Calculated properties

Ga3P2As (010) (space group Cm), 5.8 Å film by PBEsol → electron affinity χ 5.0 eV